{"formula": "gas-phase electron-impact dissociative ionization W(O)H2 + e⁻ → H⁺ + W(O)H + 2e⁻", "xc": "r²SCAN-D4//ωB97X-D3(BJ)", "remark": "not checked against measurements", "0 K thermochemical limit for the reaction [eV]": 16.88}
{"formula": "substitutional Hf on the Si site 3.5 Å below the Ni-terminated δ-Ni2Si(100) surface", "case": "indices refer to a cell with b < a < c", "xc": "RPBE on rescaled rev-vdW-DF2 geometries", "remark": "the same calculation in rev-vdW-DF2 missed its lab check on pure metals; the clean slab may be magnetic; metastable, as a structure with a displaced host atom lies lower", "ΔE_sub (Hf from Hf(s), Si to Si(s)) [eV]": 1.02}
{"formula": "rutile (titanium(IV) oxide)", "case": "complex formed by a H interstitial and a H interstitial, charge +2, atom: Ti with 6 O at 1.83 to 2.15 Å, 2.4 Å from the defect", "xc": "DFT (r2SCAN)", "net Bader charge on Ti in the ground state [e]": 2.31, "change in Ti Bader charge relative to the perfect crystal [e]": -0.03}
{"formula": "Si(111) with every top Si atom bearing a single H", "case": "etch step (*Si)2SiF2 + F2(g) → (*Si)SiF3 + *SiF (F2 breaking the Si-Si back bond; once the site has reacted with 1 HF), lateral cell area of 1.15 nm²", "xc": "ωB97M-V//r²SCAN+rVV10", "remark": "not checked against measurements", "energy change of reaction from isolated reactants to product, best site found [eV]": -7.75}
{"formula": "α-cristobalite SiO2(101) with 4.9 single silanols per nm²", "case": "N atom (in C6H18N3Si; bonded to 2 C and Si; accepting an H bond from O) of the adsorbed product of the step O-H* + SiH(NMe2)3 → O-Si(NMe2)3* + H2, coverage 0.61 per nm²", "xc": "HSE06 ΔSCF on r²SCAN+rVV10 geometries", "remark": "not checked against measurements; the product may have lower forms", "N 1s core-level shift relative to N bonded to 2 C and Si in gas-phase SiH(NMe2)3 [eV]": 0.59}
{"formula": "amorphous Si3N4 bearing 4.3 NH2 groups and 4.3 NH groups per square nanometer", "case": "surface N atom (bonded to N and 2 Si; 4.0 Å below the adsorbate-free surface's top heavy atom) beside reacted XeF2 (split into Xe (with no bond to the surface) and 2 × F (on Si)), surface concentration Γ = 0.86 nm⁻²", "xc": "r²SCAN ΔSCF on r²SCAN+rVV10 geometries", "remark": "its lab check passed, but had no case like this; one small patch, and a learned potential made the glass; the surface is metastable, as it has a lower form; other products may be lower", "binding energy E_b of the nitrogen 1s level with respect to the vacuum level of the surface without adsorbates (calibrated to one measured line) [eV]": 402.13, "N 1s chemical shift referenced to the substrate's own N 1s line [eV]": 1.11, "N 1s initial-state shift vs. the substrate line [eV]": 1.32, "N 1s XPS shift due to final-state effects, measured from the substrate's own peak [eV]": -0.21}
{"formula": "amorphous InGaZnO4 of low density (5.24 g/cm³)", "case": "O atom (bonded to 1 In, 1 Ga and 1 Zn; 2.92 Å from the defect) at an O vacancy holding two H (charge 0; as two H on metals; the missing O was bonded to 1 In, 1 Ga and 1 Zn; nearest metals Ga at 1.7 Å, Zn at 1.8 Å, In at 2.7 Å, Zn at 2.8 Å and In at 3.5 Å)", "xc": "LAK on r²SCAN geometries", "remark": "such values missed their lab check; a learned potential made the glass", "NQCC C_Q for ¹⁷O [MHz]": 4.37}
{"formula": "the gas-phase dissociative electron attachment e⁻ + W(NtBu)(NMe2) → W(NtBu) + NMe2⁻", "xc": "ωB97M-V//ωB97X-D3(BJ)", "remark": "not checked against measurements; a ground state's spin is unsure", "0 K thermochemical limit for the reaction [eV]": 2.88}
{"formula": "a single Ti adatom on monolayer 1T-HfS2", "xc": "HSE06+D3(BJ)//r²SCAN+rVV10", "remark": "the same calculation in r2SCAN+rVV10 missed its lab check on metal adatoms; may depend on the cell and k-mesh", "adatom adsorption energy E_ads (gas-phase atom as zero, negative if bound) [eV]": -3.995}
{"formula": "reaction Si(CH3)2(OC(CF3)(CHC(CF3)(O)))* → hfac* + Si(CH3)2* on Ru(0001)", "case": "hfac: hexafluoroacetylacetonate", "xc": "optB88-vdW//rev-vdW-DF2", "remark": "not checked against measurements", "Δ_rE for separately adsorbed species [eV]": 0.17}
{"formula": "SiBr* → Br* + Si* on the Si-terminated C54-TiSi2(111) surface", "xc": "rev-vdW-DF2", "remark": "this method missed its lab check", "E_a from the adsorbed reactant [eV]": 0.27}
{"formula": "heavily doped InAs (F-43m) with 1.56% substitution of In by C ([C] = 2.8×10²⁰ cm⁻³)", "case": "neutral dopants in a periodic supercell, lattice constants fixed at the undoped r2SCAN+rVV10 values, without SOC", "xc": "LAK on r²SCAN geometries", "remark": "not checked against measurements; its carriers are neither clearly free nor bound; the conduction band edge is ill-defined", "energy shift on doping of the lowest component of the split conduction band minimum [eV]": -0.358, "unfolded spectral weight of the lowest component of the split conduction band minimum [%]": 59, "doping-induced shift of the second-lowest level of the split conduction band edge [eV]": 0.425, "Bloch spectral weight of the next-to-lowest level of the split CB edge [%]": 38}